DFT results

[DFT (PBEsol)] tetragonal InN3ScY (I4mm), (110) face, 9.5 Å slab: VBM depth below vacuum = 3.80 eV
[PW91] tetragonal AlN3Sc2 (I4/mmm), (001) face, 13.1 Å slab: VBM depth below vacuum = 3.14 eV